Calculated properties

harmonic transition-state theory on r2SCAN+rVV10//rev-vdW-DF2 run on ethylcyclopentadienyl dissociation to cyclo[C(CH2CH3)CCHCHCH] + H (all species adsorbed on Ru(10-15)) (remark: the same calculation in rev-vdW-DF2 missed its lab check on barriers) finished: lg(k_fwd/s⁻¹) at 200 °C = 10.2, lg(k_fwd/s⁻¹) at 300 °C = 10.7, lg(k_fwd/s⁻¹) at 400 °C = 11.1, 300 °C reverse rate constant per site at unit coverages, log10(k/s⁻¹) = 5.6
harmonic transition-state theory on optB88-vdW//rev-vdW-DF2 run on the reaction Mo((CH3)3CN)2Cl* → Mo((CH3)3CN)Cl* + (CH3)3CN* on Mo(110) (remark: the same calculation in rev-vdW-DF2 missed its lab check on barriers; the saddle has no imaginary mode on a rigid slab) finished: lg(k_fwd/s⁻¹) at 200 °C = 9.4, lg(k_fwd/s⁻¹) at 300 °C = 9.9, lg(k_fwd/s⁻¹) at 400 °C = 10.2, 300 °C reverse rate constant per site at unit coverages, log10(k/s⁻¹) = 0.3